DFT results

Compound  Symmetry  Case  Functional  Density of electronic states g(E) within roughly 0.2 eV on either side of the Fermi level [states/eV per atom]
Pd₅S₂(001) surface  C2/c  13.4 Å slab  HSEsol  0.303
Sc6IrAg5  Cmmm  (010) surface, 21.4 Å film  HISS  0.500